An O atom (bonded to 2 In and 2 Ga at 1.90 to 2.45 Å) in indium gallium oxide (amorphous, 2 In per 1 Ga) (sample 6, generated by quenching, no defect introduced) was studied in r2SCAN (remark: such values missed their lab check; a learned potential made the glass; the sign means little, as η is near 1), where its nuclear quadrupole coupling constant C_Q of ¹⁷O equals -2.44 MHz and its quadrupole asymmetry parameter η equals 0.98.
Within HSE06 on r²SCAN geometries, an O atom (bonded to 2 Ga and 1 Zn; 3.32 Å from the defect) at an O vacancy (charge 0; the missing O was bonded to 2 Ga and 1 Zn; nearest metals Zn at 1.3 Å, Ga at 1.6 Å, Ga at 2.8 Å, Ga at 3.2 Å and Ga at 3.5 Å) in gallium zinc oxide (amorphous, 2 Ga per 1 Zn) (remark: such values missed their lab check; a learned potential made the glass; includes a lasting rearrangement of the glass) is found to have a nuclear quadrupole coupling constant C_Q of ¹⁷O of 3.34 MHz.
Within r2SCAN, an O atom (bonded to 2 Ga and 2 Zn at 1.88 to 2.13 Å) in amorphous Ga-Zn oxide (Ga:Zn = 5:1) (defect-free, quenched sample 4) (remark: such values missed their lab check; a learned potential made the glass; the sign means little, as η is near 1) is found to have a nuclear quadrupole coupling constant C_Q of ¹⁷O of 2.01 MHz and a quadrupole asymmetry parameter η of 0.99.
Within r2SCAN, an O atom (bonded to 2 In and 1 Ga at 1.91 to 2.12 Å) in amorphous In-Ga-Zn oxide (In:Ga:Zn = 3:2:1) (defect-free, quenched sample 3) (remark: such values missed their lab check; a learned potential made the glass) is found to have a nuclear quadrupole coupling constant C_Q of ¹⁷O of 3.20 MHz and a quadrupole asymmetry parameter η of 0.65.
Within HSE06 on r²SCAN geometries, an O atom (bonded to 2 In and 2 Zn; 3.34 Å from the defect) at an O vacancy holding two H (charge +2; as one H on metal and a hydroxyl; the missing O was bonded to 4 In; nearest metals In at 2.2 Å, In at 2.2 Å, In at 2.5 Å, Zn at 3.0 Å and In at 3.1 Å) in amorphous 2:1:3 indium-gallium-zinc oxide (remark: such values missed their lab check; a learned potential made the glass; includes a lasting rearrangement of the glass) is found to have a nuclear quadrupole coupling constant C_Q of ¹⁷O of 3.67 MHz.
An O atom (bonded to 1 In and 2 Ga; to 2 In and 2 Ga without the defect; 3.74 Å from the defect) at an O vacancy (charge 0; the missing O was bonded to 2 In and 1 Ga; nearest metals In at 1.8 Å, Ga at 1.8 Å, In at 2.5 Å, Ga at 3.6 Å and Ga at 3.6 Å) in indium gallium oxide (amorphous, 1 In per 2 Ga) was studied in r2SCAN (remark: such values missed their lab check; a learned potential made the glass), where its nuclear quadrupole coupling constant C_Q of ¹⁷O equals 3.46 MHz and its quadrupole asymmetry parameter η equals 0.83.
An O atom (bonded to 1 In, 1 Ga and 1 Zn at 1.82 to 2.14 Å) in amorphous 1:4:1 indium-gallium-zinc oxide (sample 8, generated by quenching, no defect introduced) was studied in HSE06 on r²SCAN geometries (remark: such values missed their lab check; a learned potential made the glass), where its nuclear quadrupole coupling constant C_Q of ¹⁷O equals 5.58 MHz.
An O atom (bonded to 1 In and 2 Ga at 1.83 to 2.34 Å) in indium gallium oxide (amorphous, 1 In per 5 Ga) (sample 3, generated by quenching, no defect introduced) was studied in HSE06 on r²SCAN geometries (remark: such values missed their lab check; a learned potential made the glass), where its nuclear quadrupole coupling constant C_Q of ¹⁷O equals 5.85 MHz.